Computed values

LDA predicts that InSnIBr$_{2}$ in C2/m, no. 12 (remark: doubtful: it includes the strain energy of another functional's geometry) has an energy of mixing from InSnI3 and InSnBr3 in the C2/m structure of 3.141 meV/atom.